YAuSi (Pnma), (001) face, 11.6 Å slab | DFT-PBEsol | avg. NN distance rNN: 2.688 Å | vertical distance between the film's topmost and bottommost nuclei: 10.45 Å | minimum nearest-neighbour distance: 2.537 Å